First-principles data

Q: What does r2SCAN+rVV10 with HSE06 band edges give for the cubic BN(110)/CuGaS2(110) interface?
A: The valence offset (film less substrate) is -1.73 eV and the conduction offset (film less substrate) is 1.88 eV.

Task: estimate the r2SCAN+rVV10 with HSE06 band edges result for Fm-3m Na2O(110) on Fd-3m Si(110), fit 3.
Answer: valence offset (film less substrate) -3.17 eV and conduction offset (film less substrate) -0.694 eV

Q: What does r2SCAN+rVV10 with HSE06 band edges give for Fddd Sc2S3(001) on Fm-3m Mg2Ge(110)?
A: The valence offset (film less substrate) is -1.58 eV and the conduction offset (film less substrate) is -0.0722 eV.

Task: estimate the r2SCAN+rVV10 with HSE06 band edges result for the YPtSb(100)/MgTa2O6(100) interface.
Answer: valence offset (film less substrate) 4.22 eV and conduction offset (film less substrate) 0.422 eV

Task: estimate the r2SCAN+rVV10 with HSE06 band edges result for P4/nmm SnO(001) on R-3m B6O(01-12).
Answer: valence offset (film less substrate) 1.10 eV and conduction offset (film less substrate) -1.46 eV

Task: estimate the r2SCAN+rVV10 with HSE06 band edges result for the BaGeO3(001)/Cu2ZnSiTe4(001) interface.
Answer: valence offset (film less substrate) -3.38 eV and conduction offset (film less substrate) 1.24 eV

Q: What does r2SCAN+rVV10 with HSE06 band edges give for Fm-3m LiF(100) on P4/nmm BiOI(001)?
A: The valence offset (film less substrate) is -2.36 eV and the conduction offset (film less substrate) is 7.48 eV.

Q: What does r2SCAN+rVV10 with HSE06 band edges give for the Cu3PSe4(010)/RbLaO2(0001) interface?
A: The valence offset (film less substrate) is -0.216 eV and the conduction offset (film less substrate) is -3.89 eV.

Task: estimate the r2SCAN+rVV10 with HSE06 band edges result for the Bi2O2Te(101)/GaP(110) interface.
Answer: valence offset (film less substrate) 0.480 eV and conduction offset (film less substrate) -1.53 eV

Task: estimate the r2SCAN+rVV10 with HSE06 band edges result for Pnma Sb2S3(100) on R-3m Ba3As2O8(01-12).
Answer: valence offset (film less substrate) 2.17 eV and conduction offset (film less substrate) -2.31 eV

Q: What does r2SCAN+rVV10 with HSE06 band edges give for Pcca BiGaO3(001) on R-3c Ga2O3(01-12)?
A: The valence offset (film less substrate) is 2.54 eV and the conduction offset (film less substrate) is 0.847 eV.

Q: What does r2SCAN+rVV10 with HSE06 band edges give for the SiO2(101) (P41212)/Te2O5(10-1) interface?
A: The valence offset (film less substrate) is -0.678 eV and the conduction offset (film less substrate) is 3.54 eV.

Q: What does r2SCAN+rVV10 with HSE06 band edges give for Fm-3m Ar(100) on P42/mnm SnO2(100), fit 2?
A: The valence offset (film less substrate) is -2.01 eV and the conduction offset (film less substrate) is 5.55 eV.

Task: estimate the r2SCAN+rVV10 with HSE06 band edges result for the NaCl(100)/GaSb(100) interface.
Answer: valence offset (film less substrate) -3.81 eV and conduction offset (film less substrate) 2.26 eV

Q: What does r2SCAN+rVV10 with HSE06 band edges give for Pnma PrScO3(100) on F-43m AlP(110) (remark: 4f levels left out)?
A: The valence offset (film less substrate) is -2.16 eV and the conduction offset (film less substrate) is 1.64 eV.

Q: What does r2SCAN+rVV10 with HSE06 band edges give for P63/mmc CaIn2P2(0001) on Fd-3m Si(111)?
A: The valence offset (film less substrate) is 0.567 eV and the conduction offset (film less substrate) is 0.593 eV.